Computed values

Sr2Rh2Cu3 (C2/m) was studied in r²SCAN (remark: metallic, and in good metals electrons carry most of the heat), where its B/G equals 2.67, its longitudinal sound velocity vL equals 4.06 km s⁻¹, its shear wave velocity equals 2.03 km s⁻¹, its average sound speed v_avg equals 2.28 km s⁻¹, its ΘD equals 250 K and its κL,min equals 0.62 W m-1 K-1.